Calculated properties

formula, symmetry, system, method, work function [eV]
zirconium nickel boride (ZrNi5B2), Immm, "(0 1 0) face, 15.2 Å slab", r2SCAN meta-GGA, 4.09
Sc2ZrZn, P4/mmm, "(110) surface, 6.8 Å film", r2SCAN meta-GGA, 3.47
BaAu intermetallic, Pnma, "(1 0 0) face, 12.4 Å slab", DFT (PBEsol), 2.06
Fe3CoNi6 intermetallic, P21/m, "(0 1 0) face, 6.0 Å slab", DFT (PBEsol), 5.11
AgCu7 intermetallic, P4/mmm, "(1 1 0) face, 3.7 Å slab", r2SCAN+D3(BJ), 4.64
Zr3TaC2N2(11-20) slab, R-3m, 6.4 Å slab, HSE06 hybrid DFT, 3.22
V2Se3, C2/m, "sheet, 1 layer", SOGGA, 4.91
NbMo intermetallic, Fd-3m, "(1 1 1) face, 11.1 Å slab", HSE06 hybrid DFT, 3.88
Ta4Cr, I4/m, "(100) surface, 7.2 Å film", DFT (PBEsol), 4.04
zirconium cobalt nickel antimonide (Zr2CoNiSb2), I-42d, "(1 1 0) face, 4.3 Å slab", r2SCAN meta-GGA, 3.86
yttrium zinc selenide (Y6ZnSe5), C2/m, "(0 1 0) face, 18.2 Å slab", r2SCAN+SOC, 2.64
TiAuZn2 intermetallic, -, "(110)-oriented slab, ~9 Å thick, outermost Zn replaced by Mg", r2SCAN meta-GGA, 4.12
Sc4IrBi2 intermetallic, I4/mcm, "(1 0 0) face, 11.0 Å slab", SOGGA, 3.77
nickel selenide (NiSe), P-3m1, "atomically thin sheet, 4-layer stack", HSE06 hybrid DFT, 4.99
inverse Heusler Mn2CoSb(1 1 0) slab, -, 4.2 Å slab, HSE06 hybrid DFT, 3.86
Zr3NbC2N2(11-20) slab, R-3m, 8.1 Å slab, vdW-DF, 2.67
Au2Zn3, P-3m1, "(10-10) surface, 11.1 Å film", r2SCAN+D3(BJ), 4.50
Ti3C2O(0 1 0) slab, C2/m, 13.6 Å slab, DFT (PBEsol), 3.22
Ir2Ni, -, "(001) film, about 12 Å thick ({110} on the underlying cubic axes)", r2SCAN meta-GGA, 4.63
WMoC, P-3m1, "(10-10) surface, 10.5 Å film", DFT (PBEsol), 3.88
hafnium ruthenium silicide (HfRu2Si2), I4/mmm, "(1 0 0) face, 6.1 Å slab", HSE06 hybrid DFT, 4.70
Ir4Co intermetallic, -, "(0001)-oriented slab, thickness ≈ 11 Å, indexed as {111} in the underlying cubic cell, Rh substituted for the outermost Ir", DFT-LDA, 5.49
TiNbCN, I41md, "(110) surface, 7.7 Å film", r2SCAN+SOC, 3.41
ZrAuGa intermetallic, -, "(11-20)-oriented slab, film thickness ~9 Å", SOGGA, 4.50